Calculated properties

formula & symmetry & case & theory & result \\
\hline
monoclinic FeO$_4$ & C2/c, no. 15 & at p = 1.5 GPa & GW (G0W0@r2SCAN) & theoretical min. direct gap 2.807 eV; median ħω of optical transitions 5.069 eV \\
Cd5S2SeTe2 & I4mm & - & LAK & theoretical band gap 0.0 eV \\